At the DFT (r2SCAN) level, tetragonal Y2Ni4InGe3 (space group P-4m2) shows a mean net atomic charge of Y from Bader analysis of 1.75 e, a mean net atomic charge of Ni from Bader analysis of -0.55 e, a mean net atomic charge of In from Bader analysis of 0.13 e and a mean net atomic charge of Ge from Bader analysis of -0.48 e.
According to r2SCAN+rVV10, cubic Cs2TlPCl6 (space group Fm-3m) has a chlorine 3p occupation number per atom of 5.5 and a chlorine 3p band centre (filled states only, valence band top at zero) of -3.93 eV.
At the r2SCAN+U+rVV10 shifted to the HSE06 gap level, monoclinic CaFe2I8 (space group C2/m) shows a calculated onset–gap separation (E_onset − E_gap) of 0.04 eV, an E_onset (direct absorption, α = 10/μm) of 2.29 eV, an absorption coefficient at 589 nm from direct transitions of 0.00 per μm and a photovoltaic efficiency limit of a 0.5 μm film from direct optical transitions of 19.1 %.
According to DFT (r2SCAN), L21 Cu2ZnAl (space group Fm-3m) has an interband ε2 at 3 eV of 18 and an interband ε2 at 5 eV of 5.1.